Relaxed structures from a DFT study of interstitial Pd in Ga3AlAs4 (P-43m)

They can include metastable forms and reference structures, such as a clean host or a free molecule. Learned potentials proposed many of the starting structures, and made any amorphous part.

A periodic cell (Al6As24Ga18Pd, charge +1, net moment 1 μB), relaxed in HSE06:
49
Lattice="-5.6712 -5.6712 5.6712 -5.6712 5.6712 5.6712 -5.6712 0 -11.3425" pbc="T T T"
As -7.129 1.404 -7.087
Ga -8.658 -2.788 -5.72
Al -5.694 -0.001 -5.689
Ga -8.558 2.823 -5.689
As -10.039 -4.272 -4.262
As -7.101 -1.429 -4.268
As -4.261 1.404 -4.289
As -9.95 1.405 -4.246
Ga -2.825 0.008 -2.873
Ga -11.418 -2.843 -2.842
Ga -8.519 -0.005 -2.844
Ga -11.364 2.817 -2.823
As -9.918 -1.468 -1.477
As -4.202 -1.382 -1.395
As -12.801 1.397 -1.392
As -7.077 1.403 -1.449
As -9.966 4.201 -1.378
Ga -8.515 -2.856 -0.041
Al -11.257 -0.067 -0.048
Al -5.68 -0.001 -0.01
Al -0.062 -0.036 -0.019
Ga -8.461 2.824 -0.019
As -12.772 -1.438 1.397
As -7.09 -1.444 1.374
Pd -12.75 1.394 1.383
As -9.85 1.395 1.395
As -4.27 1.412 1.403
As -7.079 4.257 1.392
Ga -5.702 -2.861 2.804
Ga -11.322 -2.846 2.823
Ga -8.478 -0.04 2.827
Ga -2.858 -0.001 2.816
Ga -5.689 2.82 2.817
Ga -14.307 -0.076 2.851
Ga -11.221 2.888 2.858
As -7.106 -4.259 4.239
As -9.915 -1.432 4.232
As -4.333 -1.382 4.207
As -12.749 1.402 4.199
As -7.1 1.411 4.242
As -4.301 4.236 4.253
Al -11.327 -0.028 5.633
Ga -8.523 -2.851 5.66
Al -5.712 0.009 5.68
Ga -8.506 2.807 5.677
As -7.127 -1.415 7.084
As -9.944 1.403 7.075
As -7.115 4.227 7.103
Ga -8.564 -0.038 8.512

A periodic cell (Al6As24Ga18Pd), relaxed in HSE06 with forces of up to 0.15 eV/Å left:
49
Lattice="-5.6712 -5.6712 5.6712 -5.6712 5.6712 5.6712 -5.6712 0 -11.3425" pbc="T T T"
Ga -8.494 -0.012 -8.506
As -9.862 -1.429 -7.078
As -7.091 1.391 -7.075
Al -5.694 -0.032 -5.659
Ga -8.508 2.819 -5.676
Ga -8.508 -2.868 -5.649
Al -11.295 0.049 -5.6
As -9.95 -4.279 -4.25
As -4.288 1.402 -4.264
As -7.09 -1.454 -4.235
As -12.787 -1.431 -4.178
As -9.893 1.43 -4.205
As -12.762 4.226 -4.238
Ga -2.895 -0.042 -2.868
Ga -5.715 2.813 -2.855
Ga -11.354 -2.864 -2.823
Ga -14.197 -0.011 -2.793
Ga -8.504 -0.041 -2.817
Ga -11.359 2.816 -2.806
As -9.943 -1.44 -1.415
As -4.285 -1.446 -1.417
As -12.759 1.392 -1.39
As -7.102 1.395 -1.418
As -9.942 4.229 -1.395
Ga -8.539 -2.865 -0.019
Al -11.339 -0.023 0.017
Al -5.703 -0.031 -0.014
Ga -8.527 2.792 0.008
As -7.104 -1.463 1.381
As -12.782 -1.426 1.41
As -9.913 1.365 1.448
As -7.117 4.229 1.406
As -4.322 1.353 1.469
Ga -5.634 -2.935 2.719
Ga -14.208 -0.031 2.838
Ga -11.351 2.786 2.842
Ga -5.707 2.84 2.848
Ga -8.477 -0.067 2.885
As -7.129 -4.377 4.243
As -9.985 -1.463 4.254
As -12.789 1.386 4.25
As -7.08 1.419 4.284
As -4.271 4.228 4.269
Pd -6.709 -1.843 4.638
Ga -8.64 -2.928 5.724
Al -11.383 -0.034 5.655
Ga -8.509 2.84 5.664
Al -5.686 5.634 5.684
As -9.894 1.346 7.038

A periodic cell (Al6As24Ga18Pd, charge +4), relaxed in HSE06:
49
Lattice="-5.6712 -5.6712 5.6712 -5.6712 5.6712 5.6712 -5.6712 0 -11.3425" pbc="T T T"
As -7.068 -1.404 -9.895
As -7.091 1.414 -7.066
Ga -8.692 -2.744 -5.809
Al -5.664 -0.004 -5.664
Ga -8.559 2.839 -5.723
As -7.081 -1.499 -4.255
As -12.746 -1.418 -4.253
As -9.922 1.415 -4.252
As -4.251 1.409 -4.261
As -9.922 -4.251 -4.246
Ga -11.369 -2.838 -2.818
Ga -8.52 -0.018 -2.844
Ga -2.795 0.027 -2.849
Ga -11.326 2.832 -2.839
Ga -5.486 -2.734 -2.696
As -9.878 -1.468 -1.467
As -7.077 1.418 -1.458
As -12.814 1.441 -1.398
As -9.982 4.2 -1.355
As -4.152 -1.316 -1.332
Al -11.249 -0.08 -0.112
Ga -8.514 -2.845 -0.002
Al -5.679 0.023 0.01
Ga -8.476 2.831 -0.036
As -12.755 -1.359 1.414
As -7.099 -1.41 1.385
Pd -12.734 1.426 1.393
As -9.931 1.433 1.422
As -4.254 1.433 1.418
As -7.1 4.248 1.407
Ga -5.708 -2.841 2.808
Ga -2.836 0.013 2.825
Ga -5.689 2.809 2.816
Ga -11.274 -2.825 2.867
Ga -14.28 -0.107 2.945
Ga -8.509 -0.069 2.861
As -4.36 -1.323 4.177
As -12.703 1.439 4.233
As -7.125 1.431 4.229
As -4.291 4.233 4.231
As -7.054 -4.242 4.274
As -9.894 -1.438 4.282
Al -5.668 5.622 5.643
Ga -8.49 -2.864 5.684
Al -11.294 -0.061 5.683
Al -5.715 0.037 5.679
Ga -8.469 2.834 5.696
As -9.927 1.444 7.086
Ga -8.567 -0.078 8.483

A periodic cell (Al6As24Ga18Pd, charge -2), relaxed in HSE06 with forces of up to 0.11 eV/Å left:
49
Lattice="-5.6712 -5.6712 5.6712 -5.6712 5.6712 5.6712 -5.6712 0 -11.3425" pbc="T T T"
Ga -8.468 -0.019 -8.504
As -7.098 1.443 -7.076
Ga -8.506 -2.832 -5.676
Al -11.33 0.005 -5.658
Al -5.678 0.006 -5.687
Ga -8.497 2.913 -5.676
As -7.084 -1.405 -4.252
As -9.906 1.445 -4.277
As -4.199 1.356 -4.256
As -10.005 -4.109 -4.168
Ga -11.281 2.969 -2.928
Ga -14.213 0.031 -2.774
Ga -8.536 -0.015 -2.845
Ga -2.778 -0.018 -2.82
Ga -11.407 -2.68 -2.741
Ga -5.567 2.657 -2.717
As -12.683 1.539 -1.502
As -9.897 4.326 -1.45
As -4.239 -1.429 -1.424
As -7.11 1.351 -1.377
As -9.942 -1.352 -1.336
Ga -8.509 -2.849 -0.002
Pd -14.176 -0.063 0.024
Al -16.883 0.024 -0.018
Al -11.469 0.007 0.024
Al -5.664 -0.03 -0.004
Ga -8.54 2.828 -0.034
As -1.392 -1.358 1.334
As -7.095 -1.424 1.413
As -9.972 1.415 1.392
As -4.223 1.351 1.377
As -7.092 4.207 1.379
As -12.63 -1.553 1.547
Ga -14.146 0.025 2.75
Ga -5.755 2.67 2.719
Ga -5.687 -2.829 2.832
Ga -8.554 -0.008 2.809
Ga -11.328 2.839 2.835
As -4.368 4.14 4.133
As -4.255 -1.404 4.246
As -12.753 1.423 4.243
As -7.044 -4.257 4.274
As -9.908 -1.458 4.281
As -7.13 1.36 4.252
Ga -8.471 -2.846 5.696
Al -11.342 -0.003 5.665
Ga -8.499 2.824 5.665
As -7.119 -1.343 7.114
As -9.939 1.43 7.089

A periodic cell (Al6As24Ga18Pd, charge -1, net moment 1 μB), relaxed in HSE06:
49
Lattice="-5.6712 -5.6712 5.6712 -5.6712 5.6712 5.6712 -5.6712 0 -11.3425" pbc="T T T"
Ga -8.482 -0.014 -8.51
As -7.096 1.423 -7.076
Ga -8.507 -2.836 -5.674
Al -11.333 0.001 -5.672
Al -5.672 0.001 -5.676
Ga -8.5 2.874 -5.675
As -7.085 -1.41 -4.252
As -9.911 1.425 -4.273
As -4.213 1.375 -4.253
As -10.001 -4.142 -4.171
Ga -11.281 2.933 -2.921
Ga -5.66 -2.828 -2.837
Ga -8.524 -0.012 -2.841
Ga -2.793 -0.017 -2.826
Ga -11.408 -2.722 -2.746
Ga -5.586 2.705 -2.739
As -12.691 1.511 -1.5
As -7.077 -4.243 -1.422
As -9.938 -1.371 -1.363
As -4.24 -1.425 -1.424
As -7.102 1.37 -1.386
As -9.907 4.296 -1.438
Ga -8.509 -2.842 -0.002
Al -16.927 0.022 -0.016
Pd -14.179 -0.025 0.027
Al -11.424 0.013 0.018
Al -5.667 -0.031 -0.003
Ga -8.532 2.828 -0.024
As -7.095 -1.424 1.415
As -1.396 -1.376 1.36
As -9.954 1.42 1.406
As -4.234 1.371 1.382
As -7.093 4.225 1.384
As -12.657 -1.521 1.518
Ga -5.74 2.713 2.741
Ga -5.68 -2.827 2.831
Ga -14.154 0.02 2.794
Ga -8.541 -0.011 2.815
As -4.251 -1.41 4.244
As -7.119 1.376 4.248
As -4.34 4.166 4.155
As -7.058 -4.253 4.26
As -9.91 -1.441 4.279
Ga -8.477 -2.845 5.687
Al -11.341 0.001 5.667
Ga -8.498 2.831 5.664
As -7.103 -1.373 7.1
As -9.936 1.434 7.084
Ga -8.53 0.022 8.53

A periodic cell (Al6As24Ga18Pd, charge +3, net moment 1 μB), relaxed in HSE06:
49
Lattice="-5.6712 -5.6712 5.6712 -5.6712 5.6712 5.6712 -5.6712 0 -11.3425" pbc="T T T"
As -7.105 1.401 -7.095
Ga -8.677 -2.729 -5.772
Al -5.68 0.012 -5.683
Ga -8.565 2.804 -5.721
As -9.943 -4.263 -4.263
As -7.1 -1.428 -4.269
As -9.956 1.405 -4.264
As -4.25 1.401 -4.273
As -12.768 4.238 -4.234
Ga -8.534 0.002 -2.853
Ga -2.808 0.01 -2.855
Ga -11.383 -2.848 -2.838
Ga -5.535 -2.72 -2.76
Ga -11.344 2.82 -2.83
Ga -5.636 2.804 -2.822
As -9.902 -1.464 -1.485
As -4.187 -1.342 -1.357
As -12.829 1.427 -1.381
As -7.102 1.401 -1.448
As -9.986 4.203 -1.368
Al -11.28 -0.117 -0.08
Ga -8.53 -2.856 -0.038
Al -5.696 0.013 0
Ga -8.492 2.825 -0.033
As -12.769 -1.454 1.398
As -7.106 -1.436 1.37
Pd -12.75 1.409 1.383
As -9.941 1.42 1.408
As -4.271 1.416 1.404
As -7.105 4.249 1.39
Ga -5.715 -2.854 2.804
Ga -8.525 -0.076 2.833
Ga -2.847 0.006 2.81
Ga -5.7 2.802 2.805
Ga -14.278 -0.143 2.886
As -4.355 -1.343 4.176
As -12.722 1.423 4.189
As -7.14 1.418 4.214
As -4.308 4.211 4.237
As -7.072 -4.255 4.266
As -9.913 -1.459 4.251
Al -11.306 -0.065 5.65
Al -5.688 5.611 5.647
Ga -8.512 -2.87 5.672
Al -5.734 0.019 5.662
Ga -8.495 2.818 5.677
As -7.099 -1.423 7.083
As -9.943 1.424 7.077
Ga -8.584 -0.086 8.495

A periodic cell (Al6As24Ga18Pd, charge +2, net moment 2 μB), relaxed in DD-RSH-CAM:
49
Lattice="-5.6712 -5.6712 5.6712 -5.6712 5.6712 5.6712 -5.6712 0 -11.3425" pbc="T T T"
As -7.102 1.401 -7.09
Ga -8.645 -2.758 -5.79
Al -5.688 0.001 -5.676
Ga -8.553 2.823 -5.713
As -9.944 -4.276 -4.271
As -7.099 -1.449 -4.273
As -9.946 1.401 -4.271
As -4.267 1.4 -4.27
Ga -8.526 -0.008 -2.857
Ga -2.819 0.01 -2.858
Ga -11.356 2.818 -2.855
Ga -11.376 -2.851 -2.845
Ga -5.653 2.825 -2.828
Ga -5.563 -2.753 -2.743
As -9.899 -1.471 -1.477
As -4.199 -1.352 -1.36
As -12.801 1.4 -1.428
As -7.1 1.401 -1.444
As -9.998 4.195 -1.37
Al -11.283 -0.09 -0.101
Ga -8.523 -2.855 -0.014
Al -5.697 0.011 0.001
Ga -8.501 2.821 -0.024
As -12.768 -1.422 1.396
As -7.111 -1.423 1.381
Pd -12.75 1.401 1.386
As -9.943 1.4 1.406
As -4.274 1.414 1.401
As -7.104 4.245 1.395
Ga -5.712 -2.855 2.799
Ga -8.526 -0.054 2.844
Ga -2.846 0.007 2.807
Ga -5.698 2.811 2.812
Ga -14.277 -0.111 2.911
As -4.347 -1.356 4.179
As -12.744 1.4 4.239
As -7.122 1.41 4.229
As -4.295 4.227 4.234
As -7.081 -4.261 4.256
As -9.927 -1.446 4.258
Al -5.686 5.629 5.64
Ga -8.511 -2.861 5.666
Al -11.325 -0.046 5.661
Al -5.719 0.014 5.665
Ga -8.498 2.815 5.678
As -7.095 -1.426 7.075
As -9.945 1.411 7.072
As -7.092 4.25 7.09
Ga -8.563 -0.058 8.484

A periodic cell (Al6As24Ga18Pd, charge +1, net moment 1 μB), relaxed in DD-RSH-CAM:
49
Lattice="-5.6712 -5.6712 5.6712 -5.6712 5.6712 5.6712 -5.6712 0 -11.3425" pbc="T T T"
As -7.127 1.402 -7.082
Ga -8.662 -2.786 -5.725
Al -5.697 -0.003 -5.687
Ga -8.557 2.825 -5.687
As -10.038 -4.276 -4.265
As -7.099 -1.434 -4.271
As -4.265 1.402 -4.292
As -9.952 1.403 -4.248
Ga -2.825 0.01 -2.874
Ga -11.419 -2.844 -2.843
Ga -8.517 -0.007 -2.847
Ga -11.366 2.814 -2.821
As -9.917 -1.469 -1.478
As -4.201 -1.375 -1.388
As -12.798 1.393 -1.386
As -7.074 1.4 -1.449
As -9.973 4.199 -1.37
Ga -8.512 -2.86 -0.043
Al -11.254 -0.068 -0.05
Al -5.681 0.001 -0.009
Al -0.062 -0.036 -0.019
Ga -8.459 2.823 -0.019
As -12.769 -1.431 1.394
As -7.089 -1.442 1.369
Pd -12.75 1.393 1.383
As -9.853 1.392 1.394
As -4.273 1.411 1.4
As -7.076 4.262 1.389
Ga -5.703 -2.861 2.802
Ga -11.323 -2.844 2.822
Ga -8.477 -0.041 2.827
Ga -2.857 0 2.816
Ga -5.689 2.821 2.817
Ga -14.311 -0.08 2.856
Ga -11.216 2.892 2.862
As -7.103 -4.26 4.242
As -9.918 -1.429 4.234
As -4.34 -1.375 4.206
As -12.746 1.398 4.195
As -7.099 1.41 4.243
As -4.303 4.239 4.256
Al -11.329 -0.025 5.631
Ga -8.523 -2.849 5.66
Al -5.713 0.011 5.681
Ga -8.506 2.806 5.679
As -7.125 -1.411 7.082
As -9.947 1.399 7.072
As -7.111 4.229 7.102
Ga -8.563 -0.035 8.514

A periodic cell (Al6As24Ga18Pd), relaxed in DD-RSH-CAM with forces of up to 0.14 eV/Å left:
49
Lattice="-5.6712 -5.6712 5.6712 -5.6712 5.6712 5.6712 -5.6712 0 -11.3425" pbc="T T T"
Ga -8.492 -0.013 -8.506
As -9.868 -1.426 -7.079
As -7.087 1.388 -7.073
Ga -8.51 -2.866 -5.652
Al -5.693 -0.032 -5.658
Ga -8.507 2.819 -5.678
Al -11.295 0.047 -5.599
As -9.954 -4.28 -4.254
As -4.289 1.399 -4.266
As -7.088 -1.453 -4.238
As -12.788 -1.427 -4.182
As -9.894 1.428 -4.206
As -12.758 4.228 -4.242
Ga -2.894 -0.043 -2.867
Ga -5.713 2.814 -2.855
Ga -11.356 -2.862 -2.825
Ga -14.197 -0.012 -2.79
Ga -8.503 -0.042 -2.817
Ga -11.359 2.816 -2.806
As -9.947 -1.437 -1.412
As -4.288 -1.445 -1.415
As -12.757 1.39 -1.386
As -7.099 1.393 -1.415
As -9.944 4.231 -1.392
Ga -8.538 -2.864 -0.018
Al -11.339 -0.023 0.017
Al -5.703 -0.031 -0.013
Ga -8.527 2.792 0.007
As -7.1 -1.462 1.382
As -12.779 -1.423 1.408
As -9.915 1.362 1.446
As -7.114 4.231 1.403
As -4.326 1.347 1.469
Ga -5.63 -2.936 2.722
Ga -14.209 -0.031 2.838
Ga -11.352 2.786 2.842
Ga -5.708 2.84 2.849
Ga -8.479 -0.066 2.884
As -7.127 -4.373 4.243
As -9.984 -1.462 4.258
As -12.787 1.383 4.253
As -7.077 1.414 4.287
As -4.275 4.231 4.273
Pd -6.714 -1.836 4.633
Ga -8.637 -2.929 5.727
Al -11.382 -0.035 5.655
Ga -8.508 2.84 5.663
Al -5.689 5.637 5.682
As -9.893 1.34 7.033

A periodic cell (Al6As24Ga18Pd, charge +4), relaxed in DD-RSH-CAM:
49
Lattice="-5.6712 -5.6712 5.6712 -5.6712 5.6712 5.6712 -5.6712 0 -11.3425" pbc="T T T"
As -7.063 -1.399 -9.895
As -7.089 1.413 -7.057
Ga -8.695 -2.748 -5.809
Al -5.668 -0.009 -5.66
Ga -8.557 2.843 -5.717
As -7.077 -1.507 -4.257
As -12.743 -1.413 -4.255
As -9.922 1.412 -4.254
As -4.258 1.408 -4.264
As -9.927 -4.256 -4.249
Ga -2.796 0.029 -2.85
Ga -11.369 -2.843 -2.82
Ga -8.517 -0.024 -2.849
Ga -11.327 2.828 -2.837
Ga -5.482 -2.738 -2.696
As -9.879 -1.468 -1.466
As -7.075 1.415 -1.459
As -12.81 1.438 -1.396
As -4.152 -1.31 -1.326
As -9.986 4.2 -1.349
Al -11.245 -0.076 -0.114
Ga -8.513 -2.852 -0.005
Al -5.68 0.024 0.009
Ga -8.474 2.826 -0.034
As -7.098 -1.406 1.379
As -12.751 -1.348 1.409
Pd -12.733 1.425 1.391
As -9.929 1.429 1.418
As -4.257 1.433 1.416
As -7.097 4.253 1.404
Ga -5.709 -2.84 2.805
Ga -2.836 0.013 2.827
Ga -5.69 2.81 2.818
Ga -11.279 -2.821 2.863
Ga -14.283 -0.104 2.947
Ga -8.509 -0.067 2.859
As -4.366 -1.318 4.178
As -12.699 1.434 4.233
As -7.123 1.429 4.234
As -4.293 4.238 4.235
As -7.051 -4.244 4.277
As -9.897 -1.434 4.284
Al -5.668 5.624 5.645
Ga -8.49 -2.863 5.683
Al -11.296 -0.058 5.681
Al -5.715 0.039 5.681
Ga -8.469 2.835 5.698
As -9.931 1.441 7.082
Ga -8.565 -0.074 8.483

A periodic cell (Al6As24Ga18Pd, charge -2), relaxed in DD-RSH-CAM:
49
Lattice="-5.6712 -5.6712 5.6712 -5.6712 5.6712 5.6712 -5.6712 0 -11.3425" pbc="T T T"
Ga -8.469 -0.02 -8.502
As -7.094 1.438 -7.074
Ga -8.505 -2.826 -5.676
Al -11.328 0.004 -5.659
Al -5.68 0.004 -5.686
Ga -8.498 2.908 -5.676
As -7.08 -1.403 -4.253
As -9.909 1.44 -4.279
As -4.205 1.356 -4.26
As -10.004 -4.113 -4.172
Ga -11.278 2.97 -2.929
Ga -14.21 0.028 -2.779
Ga -8.536 -0.016 -2.847
Ga -2.781 -0.014 -2.82
Ga -11.409 -2.681 -2.741
Ga -5.567 2.659 -2.718
As -12.682 1.536 -1.501
As -4.241 -1.427 -1.421
As -7.11 1.352 -1.376
As -9.899 4.324 -1.441
As -9.941 -1.351 -1.337
Ga -8.508 -2.851 -0.003
Pd -14.176 -0.059 0.023
Al -16.889 0.023 -0.014
Al -11.463 0.009 0.021
Al -5.664 -0.028 -0.003
Ga -8.539 2.826 -0.029
As -1.393 -1.358 1.335
As -7.093 -1.424 1.409
As -9.973 1.413 1.393
As -4.225 1.353 1.377
As -7.088 4.216 1.379
As -12.63 -1.546 1.54
Ga -5.757 2.672 2.721
Ga -5.685 -2.832 2.83
Ga -14.149 0.022 2.756
Ga -8.55 -0.005 2.808
Ga -11.329 2.837 2.838
As -4.368 4.146 4.139
As -4.259 -1.402 4.248
As -12.752 1.417 4.246
As -7.042 -4.26 4.275
As -9.911 -1.45 4.28
As -7.126 1.36 4.257
Ga -8.473 -2.848 5.691
Al -11.342 0.001 5.665
Ga -8.501 2.822 5.666
As -7.116 -1.345 7.105
As -9.94 1.425 7.087

A periodic cell (Al6As24Ga18Pd, charge -1, net moment 1 μB), relaxed in DD-RSH-CAM:
49
Lattice="-5.6712 -5.6712 5.6712 -5.6712 5.6712 5.6712 -5.6712 0 -11.3425" pbc="T T T"
Ga -8.483 -0.014 -8.509
As -7.093 1.418 -7.074
Ga -8.507 -2.833 -5.674
Al -11.332 0 -5.672
Al -5.674 0 -5.676
Ga -8.5 2.871 -5.675
As -7.082 -1.409 -4.254
As -9.914 1.421 -4.275
As -4.218 1.374 -4.257
As -10.002 -4.146 -4.174
Ga -11.28 2.934 -2.921
Ga -5.661 -2.829 -2.835
Ga -8.523 -0.012 -2.843
Ga -2.795 -0.015 -2.826
Ga -11.409 -2.723 -2.746
Ga -5.587 2.707 -2.74
As -12.689 1.508 -1.498
As -9.938 -1.37 -1.362
As -4.243 -1.422 -1.422
As -7.1 1.369 -1.385
As -9.91 4.296 -1.431
Ga -8.508 -2.844 -0.003
Al -16.932 0.022 -0.014
Pd -14.179 -0.023 0.026
Al -11.42 0.014 0.016
Al -5.667 -0.029 -0.002
Ga -8.53 2.827 -0.021
As -7.092 -1.422 1.412
As -1.397 -1.375 1.36
As -9.955 1.418 1.405
As -4.235 1.371 1.382
As -7.089 4.232 1.383
As -12.656 -1.516 1.513
Ga -5.741 2.715 2.742
Ga -5.679 -2.829 2.83
Ga -14.156 0.017 2.798
Ga -8.539 -0.01 2.815
As -4.255 -1.408 4.247
As -4.342 4.17 4.16
As -7.056 -4.256 4.262
As -9.913 -1.435 4.28
As -12.747 1.424 4.252
As -7.116 1.375 4.253
Ga -8.479 -2.845 5.683
Al -11.341 0.004 5.667
Ga -8.499 2.829 5.664
As -7.1 -1.373 7.093
As -9.937 1.43 7.082
Ga -8.528 0.019 8.527

A periodic cell (Al6As24Ga18Pd, charge +3, net moment 1 μB), relaxed in DD-RSH-CAM:
49
Lattice="-5.6712 -5.6712 5.6712 -5.6712 5.6712 5.6712 -5.6712 0 -11.3425" pbc="T T T"
As -7.101 1.4 -7.091
Ga -8.675 -2.731 -5.779
Al -5.684 0.01 -5.678
Ga -8.56 2.805 -5.716
As -9.938 -4.266 -4.266
As -7.097 -1.433 -4.274
As -9.957 1.403 -4.268
As -4.255 1.4 -4.273
As -12.763 4.244 -4.238
Ga -8.53 -0.002 -2.859
Ga -2.808 0.011 -2.854
Ga -11.38 -2.852 -2.841
Ga -5.537 -2.721 -2.754
Ga -11.347 2.816 -2.831
Ga -5.643 2.806 -2.824
As -9.9 -1.464 -1.484
As -4.187 -1.336 -1.351
As -12.824 1.423 -1.384
As -7.102 1.398 -1.447
As -9.993 4.204 -1.362
Al -11.281 -0.117 -0.086
Ga -8.527 -2.862 -0.037
Al -5.699 0.014 0
Ga -8.494 2.821 -0.031
As -12.766 -1.445 1.396
As -7.107 -1.431 1.367
Pd -12.749 1.407 1.381
As -9.949 1.418 1.405
As -4.273 1.414 1.403
As -7.104 4.251 1.389
Ga -5.716 -2.854 2.801
Ga -8.529 -0.075 2.831
Ga -2.844 0.006 2.811
Ga -5.699 2.803 2.807
Ga -14.276 -0.143 2.893
As -4.362 -1.337 4.175
As -12.72 1.418 4.196
As -7.14 1.417 4.215
As -4.306 4.216 4.24
As -7.066 -4.257 4.271
As -9.919 -1.455 4.254
Al -5.684 5.613 5.649
Ga -8.513 -2.87 5.671
Al -11.311 -0.062 5.651
Al -5.735 0.021 5.662
Ga -8.494 2.818 5.679
As -7.095 -1.421 7.08
As -9.946 1.42 7.073
Ga -8.579 -0.082 8.493

A periodic cell (Al6As24Ga18Pd), relaxed in DD-RSH-CAM with forces of up to 0.11 eV/Å left:
49
Lattice="-5.6712 -5.6712 5.6712 -5.6712 5.6712 5.6712 -5.6712 0 -11.3425" pbc="T T T"
As -7.1 1.437 -7.098
Ga -8.624 -2.746 -5.739
Al -5.675 0.033 -5.687
Ga -8.524 2.833 -5.672
As -9.972 -4.23 -4.282
As -7.102 -1.314 -4.252
As -9.954 1.443 -4.251
Ga -11.382 -2.824 -2.859
Ga -2.825 0.037 -2.86
Ga -8.532 0.045 -2.823
Ga -5.687 2.832 -2.834
Ga -11.346 2.88 -2.835
Ga -5.622 -2.75 -2.725
As -9.915 -1.442 -1.456
As -12.771 1.418 -1.491
As -7.095 -4.237 -1.388
As -4.218 -1.334 -1.366
As -7.099 1.438 -1.399
As -9.921 4.302 -1.423
Al -11.302 -0.057 -0.053
Ga -8.515 -2.824 0.015
Al -5.696 0.041 0.024
Ga -8.508 2.878 -0.002
Pd -12.4 1.805 1.049
As -9.938 -4.238 1.411
As -12.751 -1.434 1.393
As -7.094 -1.397 1.415
As -1.425 -1.39 1.404
As -9.865 1.421 1.413
As -4.268 1.449 1.414
As -7.079 4.282 1.418
Ga -5.688 -2.827 2.809
Ga -14.162 0.038 2.791
Ga -2.832 0.038 2.808
Ga -5.686 2.85 2.843
Ga -8.508 -0.003 2.861
As -7.092 -4.231 4.245
As -4.316 -1.338 4.2
As -9.95 -1.407 4.253
As -7.095 1.432 4.268
As -4.277 4.261 4.266
Al -5.693 -5.657 5.655
Ga -8.524 -2.819 5.654
Al -11.352 0.012 5.665
Al -5.698 0.037 5.689
Ga -8.507 2.846 5.684
As -7.115 -1.397 7.068
As -9.943 1.425 7.072
Ga -8.547 -0.009 8.497

A periodic cell (Al6As24Ga18Pd), relaxed in r2SCAN:
49
Lattice="-5.6712 -5.6712 5.6712 -5.6712 5.6712 5.6712 -5.6712 0 -11.3425" pbc="T T T"
As -7.079 -1.393 -9.924
Ga -8.483 0.036 -8.524
As -7.091 1.435 -7.086
As -9.928 4.254 -7.063
Ga -8.621 -2.75 -5.715
Al -5.649 0.039 -5.677
Ga -8.508 2.828 -5.654
Al -11.359 0.035 -5.635
As -9.965 -4.23 -4.253
As -7.09 -1.295 -4.239
As -9.934 1.439 -4.233
Ga -11.374 -2.824 -2.839
Ga -8.513 0.048 -2.8
Ga -2.816 0.032 -2.838
Ga -5.672 2.834 -2.814
Ga -11.325 2.88 -2.826
Ga -5.618 -2.75 -2.71
As -12.75 1.417 -1.49
As -7.081 -4.233 -1.365
As -9.898 -1.443 -1.444
As -4.206 -1.35 -1.352
As -7.085 1.447 -1.38
As -9.898 4.299 -1.416
Ga -8.502 -2.821 0.032
Al -11.289 -0.062 -0.037
Al -5.679 0.041 0.043
Ga -8.492 2.88 0.016
Pd -12.386 1.829 1.044
As -9.915 -4.23 1.437
As -12.739 -1.441 1.416
As -7.08 -1.406 1.436
As -9.846 1.421 1.428
As -4.246 1.453 1.433
As -7.068 4.279 1.443
Ga -5.666 -2.824 2.83
Ga -14.136 0.046 2.804
Ga -8.49 -0.003 2.874
Ga -5.669 2.85 2.858
As -7.08 -4.229 4.249
As -4.29 -1.337 4.22
As -9.923 -1.411 4.263
As -7.083 1.439 4.282
Al -5.677 -5.655 5.664
Ga -8.505 -2.823 5.667
Al -11.333 0.003 5.681
Ga -8.491 2.844 5.707
As -7.107 -1.404 7.087
As -9.928 1.425 7.094
Ga -8.533 -0.012 8.514

A periodic cell (Al6As24Ga18Pd, charge +1, atomic moments summing to 0.8 μB), relaxed in r2SCAN:
49
Lattice="-5.6712 -5.6712 5.6712 -5.6712 5.6712 5.6712 -5.6712 0 -11.3425" pbc="T T T"
Ga -8.495 0.01 -8.513
As -9.918 -1.406 -7.086
As -7.093 1.417 -7.081
Al -11.327 -5.642 -5.66
Al -5.672 0.001 -5.68
Ga -8.497 2.855 -5.683
Ga -8.512 -2.835 -5.647
Al -11.284 0.043 -5.571
As -7.087 -1.402 -4.256
As -9.918 -4.245 -4.243
As -12.754 -1.408 -4.172
As -9.887 1.468 -4.218
Ga -2.834 0.024 -2.88
Ga -11.324 -2.85 -2.809
Ga -5.667 -2.814 -2.849
Ga -14.179 0.018 -2.793
Ga -8.488 0.012 -2.834
Ga -11.343 2.858 -2.829
As -9.914 -1.402 -1.431
As -4.224 -1.408 -1.447
As -12.765 1.449 -1.414
As -7.069 1.448 -1.443
As -9.917 4.28 -1.43
Ga -8.504 -2.851 -0.06
Al -5.652 0.017 -0.066
Al -11.343 0.011 -0.033
Ga -8.492 2.864 -0.033
As -7.07 -1.417 1.302
As -9.912 -4.245 1.376
As -12.744 -1.401 1.39
As -1.411 -1.401 1.406
As -4.284 1.386 1.435
As -9.947 1.468 1.356
As -7.071 4.266 1.401
Ga -5.606 -2.862 2.712
Ga -8.543 0.044 2.697
Ga -11.329 -2.84 2.781
Ga -14.161 -0.002 2.815
Ga -5.654 2.848 2.822
As -7.082 -4.225 4.242
As -9.918 -1.419 4.224
As -12.737 1.414 4.217
As -7.075 1.405 4.242
Pd -7.057 -1.384 4.266
As -4.265 4.265 4.262
Al -11.333 0.003 5.641
Ga -8.499 2.846 5.659
Ga -8.554 -2.859 5.77
As -9.879 1.384 7.044
